DFT results

| Compound | Symmetry | Theory | Formation energy from the elements [eV atom⁻¹] |
|---|---|---|---|
| triclinic C32H30O8S2 | P-1, #2 | r2SCAN+rVV10 | -0.3 |